| formula | case | functional | remark | result |
|---|---|---|---|---|
| O2 adsorbed on bare CoSi2(111), ending in a Si-Co-Si trilayer | coverage 0.91 per nm², intact | rev-vdW-DF2 | at best metastable, as a reacted form is lower in r2SCAN+rVV10; a bond of the surface opens | shortest adsorbate–surface O–Si distance 1.71 Å |
| Hdmap adsorbed on Ni/Si-terminated NiSi(010) (axes b < a < c) | Hdmap: 1-dimethylamino-2-propanol | rev-vdW-DF2 | - | shortest O-Si distance (adsorbate O, surface Si) 1.86 Å; shortest N-Ni distance (adsorbate N, surface Ni) 2.24 Å; C-C bond length of the adsorbed species 1.52 Å; C–O bond length in the adsorbate 1.47 Å; C–N bond length in the adsorbate 1.48 Å |